Simulation summary

compound & symmetry & system & functional & remark & result & expt. \\
\hline
AlS & R3m & - & HSE06+D3 & - & calculated bandgap energy 2.08 eV & - \\
TiW18O38 & C2 & - & r2SCAN+U & the magnetic order is undecided & highest magnetic moment on any atom 1.03 μB; magnetisation μ_0M 0.63 T; absolute spin polarisation at the Fermi level 100 %; ferromagnetic stabilization energy relative to the lowest competing magnetic order 3 meV per magnetic atom & - \\
InGa12AlN14 & P3 & - & AMSET (r2SCAN's bands fitted to HSE06's, with spin-orbit coupling) & - & polar optical phonon (POP) fraction of intrinsic hole scattering at 300 K 68 %; thermoelectric power factor (PF) anisotropy ratio, best/worst axis, with hole doping optimized for the best axis (AMSET, T = 300 K) 1.1; (S²σ)_max for hole doping along the highest-PF axis (AMSET, T = 300 K) 30.9 μW/(cm K²); p-type conductivity at p = 10¹⁹ cm⁻³ and 300 K (AMSET) 47 S/cm; AMSET carrier mobility at a p-type doping level of 10¹⁹ cm⁻³ and T = 300 K 29 cm² V⁻¹ s⁻¹ & - \\
Tl2AgGa3Al4S12 & P1 & - & r²SCAN & - & a-axis lattice thermal conductivity at 300 K (r2SCAN, phonon BTE) 0.53 W m⁻¹ K⁻¹; BTE-calculated b-direction phonon thermal conductivity κ_ph at 300 K in r2SCAN 1.38 W m⁻¹ K⁻¹; lattice thermal conductivity along the c axis at 300 K (BTE, r2SCAN) 0.54 W m⁻¹ K⁻¹; cutoff MFP giving half of the total lattice thermal conductivity at 300 K by the BTE with the r2SCAN meta-GGA 5.2 nm; Tr(κ_L)/3 of the isotopically pure material at 300 K (BTE, r2SCAN functional) 0.82 W m⁻¹ K⁻¹; four-phonon contribution to the total scattering rate of heat-carrying phonons at 300 K (BTE, r2SCAN) 14.0 % & - \\
KCuO2 & Cmcm & temperature: 300 & HSE & - & κ_ph at 300 K along the most thermally conductive direction, from the BTE at the HSE06 level 14.91 W m⁻¹ K⁻¹; isotropic average of κ_l at 300 K in the absence of isotopic disorder (HSE06 Boltzmann transport calculation) 6.62 W m⁻¹ K⁻¹; τ_4ph⁻¹/τ_tot⁻¹ for heat-carrying phonons at T = 300 K (HSE06, Boltzmann equation) 15.9 %; cutoff MFP giving half of the total lattice thermal conductivity at 300 K by the BTE with the HSE06 hybrid functional 8.1 nm; κ_lat (a axis, 300 K, HSE06 BTE) 1.80 W m⁻¹ K⁻¹; HSE06 phonon thermal conductivity in the b direction at 300 K from Boltzmann transport theory 2.87 W m⁻¹ K⁻¹ & - \\
Ni2AlSi3 & R3m & - & r²SCAN & - & G-modulus 85 GPa; Young's modulus (Y) 218 GPa & - \\
Fe2TiO5 & C2/c & - & r2SCAN+U & - & formation energy -2.27 eV/atom & Fe2TiO5 (pseudobrookite, Cmcm): formation enthalpy -1753.5 kJ/mol (298 K) \\
HgZn2BeSe4 & I-42m & (110) surface & r2SCAN+rVV10 & - & surface formation energy 0.51 J/m2 & - \\
GaVO3 & R-3 & double counting: following, bands: r2scan, kelvin: 600, wavelength: 633 & r2SCAN+DMFT at 600 K with no U on the anions, paramagnetic, at long wavelengths & - & n(ω→0) from DMFT 2.63 & - \\
Sb5Te4 & P-3m1 & - & r2SCAN, from the Fermi surface & - & r2SCAN mean plasma frequency ω_p 4.75 eV & - \\
CoNi3H8(211) surface & Pm-3m & no spin & GGA-PBEsol & - & WF 5.09 eV & - \\
rock-salt HfN & Fm-3m & - & r2SCAN, intrinsic part, bands filled at 300 K & - & r²SCAN intrinsic SHC for a spin current polarized along its flow direction 0 ħ/e S/cm; spin Hall conductivity σ_SH from the r2SCAN meta-GGA -122 ħ/e S/cm & - \\
Mg2MnNb2O8(010) surface & C2/c & - & r2SCAN+U & - & surface formation energy 1.07 J/m2 & - \\
Sc5Tl2O2(101) surface & P4/mmm & - & r²SCAN & - & surface formation energy 1.20 J/m2 & - \\
BaMgBiH(101) surface & P4/nmm & - & r²SCAN & - & surface formation energy 0.54 J/m2 & - \\
BaCeP2 & Fd-3m & - & r2SCAN+rVV10 & - & atomic volume 28.7 Å³ per atom & - \\